Compound & System & Method & Remark & ΔH(298 K) relative to separated reactants [kJ mol⁻¹] \\
\hline
Ga(CH$_{3}$)$_{3}$···CH$_{3}$OH precursor complex on the gas-phase protolysis pathway to Ga(CH$_{3}$O)(CH$_{3}$)$_{2}$ + CH$_{4}$ & singlet state & PBE0-D3(BJ)//ωB97X-D3(BJ) & not checked against measurements & -46.7 \\
product complex of the gas-phase reaction HCl + Si(OH)3(Si(OH)3) → SiH(OH)3 + SiCl(OH)3 & singlet; second reactant: a molecular model of an oxygen vacancy, which is an Si-Si bond; surface modeled: silica & PBE0-D3(BJ)//ωB97X-D3(BJ) & not checked against measurements & -158.3 \\
reactant complex of the gas-phase ligand exchange Cu(iPr-amd) + SiH2Cl2 → CuCl + SiH2ClN(C(CH3)(NCH(CH3)2))(CH(CH3)2) & singlet; iPr-amd: N,N'-diisopropylacetamidinate & ωB97M-V//ωB97X-D3(BJ) & not checked against measurements & -85.3 \\
the reactant complex of the gas-phase abstraction MoO2Cl2 + CH3 → MoO2Cl + CH3Cl & doublet & PBE0-D3(BJ)//ωB97X-D3(BJ) & not checked against measurements & -8.7 \\
the reactant complex of the gas-phase ligand exchange NiCp2 + Al(CH3)3 → Ni(CH3)Cp + Al(CH3)2Cp & triplet & PW6B95-D3(BJ)//ωB97X-D3(BJ) & not checked against measurements & -21.6 \\
reactant complex of the gas-phase abstraction Ir(EtCp)(chd) + CH3 → Ir(cyclo[CH2CHCHCHCHCH])(EtCp) + CH4 & doublet; chd: 1,3-cyclohexadiene & PBE0-D3(BJ)//ωB97X-D3(BJ) & not checked against measurements & -2.4 \\
ScCl$_{3}$·(CH$_{3}$)$_{3}$CNH$_{2}$ adduct preceding gas-phase protolysis to Sc((CH$_{3}$)$_{3}$CNH)Cl$_{2}$ and HCl & singlet state & r2SCAN-D4//ωB97X-D3(BJ) & not checked against measurements & -170.3 \\
reactant complex of the gas-phase abstraction Ni(dmap)2 + OH → Ni(CH3N(CH3)CH2C(CH3)O)(dmap) + H2O & doublet; dmap: 1-dimethylamino-2-propoxide & PBE0-D3(BJ)//ωB97X-D3(BJ) & not checked against measurements & -135.1 \\
product complex of the gas-phase ligand exchange Co(acac)2 + AlH3 → CoH(acac) + AlH2(acac) & quartet; acac: acetylacetonate & r2SCAN-D4//ωB97X-D3(BJ) & not checked against measurements & -164.3 \\
the reactant complex of the gas-phase oxidative addition Mo(CO)5 + CH3CH2I → Mo(C2H5)I(CO)5 & singlet & PW6B95-D3(BJ)//ωB97X-D3(BJ) & not checked against measurements & -96.2 \\
the reactant complex of the gas-phase abstraction RhCl(PF3)2 + SiCl3 → Rh(PF3)2 + SiCl4 & doublet & r2SCAN-D4//ωB97X-D3(BJ) & not checked against measurements & -186.1 \\
the reactant complex of the gas-phase reaction Si(CH3)3(N(CH3)2) + Si(OH)2(OSiH3)2 → Si(CH3)3(OSi(OH)(OSiH3)2) + HN(CH3)2 & singlet; second reactant: a molecular model of a geminal silanol; surface modeled: silica & PBE0-D3(BJ)//ωB97X-D3(BJ) & not checked against measurements & -53.4 \\